Computed values

[r2SCAN+SOC] cubic CuTa₃ (Pm3̄n), neutral v_Cu defect, 32-atom cell: average DOS within approximately ±0.4 eV of the Fermi level = 1.090 states/eV per atom
[r2SCAN] (110) tetragonal Ag₃Ti₄ surface (I4/mmm), 10.2 Å film: average DOS within approximately ±0.2 eV of the Fermi level = 1.167 states/eV per atom